Computed values

At the r2SCAN+rVV10 level, Mo2NbTa3 (P4/mmm, No. 123) shows a formation energy of -0.1 eV/atom.
At the r2SCAN+D4 level, Al3InO8Zn2 (R-3m, No. 166) shows a formation energy of -2.6 eV/atom.
At the OFR2 level, AuCu5In2 (I4/mmm, No. 139) (remark: doubtful: it includes the strain energy of another functional's geometry) shows a formation energy of 0.0 eV/atom.
At the DFT-HSE06 level, Al4CSO3 (Cmc21) shows a formation energy of -2.0 eV/atom.
According to optB88-vdW, TaNbCo6Al4 (I4/mmm) has a formation energy of -0.5 eV/atom.
At the BEEF-vdW level, AgAl2AsSe2 (I-4m2, No. 119) shows a formation energy of -0.6 eV/atom.
At the DFT-r2SCAN level, AgCu3MgSn (R3m, No. 160) shows a formation energy of 0.0 eV/atom.
At the r2SCAN+rVV10 level, YCu2Ag2Zn2 (Imm2) shows a formation energy of -0.2 eV/atom.
According to DFT-HSE06, InNSn3 (Pm-3m, No. 221) has a formation energy of 0.6 eV/atom.
According to optB88-vdW, CaMoB4 (P6/mmm) has a formation energy of -0.4 eV/atom.
At the DFT-PBEsol level, CaGaGeRh2 (I4mm, No. 107) shows a formation energy of -0.8 eV/atom.
At the DFT-HSE06 level, C2MgMnO6 (R-3, No. 148) shows a formation energy of -1.9 eV/atom.
At the DFT-HSE06 level, CoHfRuSc (F-43m, No. 216) shows a formation energy of -0.6 eV/atom.
At the DFT-PBEsol level, Ag2HgCl3I (P1) shows a formation energy of -0.5 eV/atom.
At the MACE-MPA-0 (machine-learned potential) level, Ag4PdY (R3m, No. 160) shows a formation energy of -0.3 eV/atom.
According to DFT-HSE06, Ag4CuRh (I422, No. 97) has a formation energy of 0.2 eV/atom.